{"compound": "NO3I", "space_group": "P212121", "method": "r2SCAN+rVV10", "calculated minimum direct energy gap [eV]": 1.66}